Cs2OsCl6 (Fm-3m): theory against experiment

### Density
| source | value | notes |
|---|---|---|
| r2SCAN | 4.087 g/cm³ | calculated |
| r²SCAN+rVV10 | 4.28 g/cm³ | calculated |
| experiment | 4.24 g/cm³ | cubic |

### Lattice constant a
| source | value | notes |
|---|---|---|
| r2SCAN | 10.28 Å | calculated |
| experiment | 10.23 Å | cubic |
| experiment | 10.21 Å | - |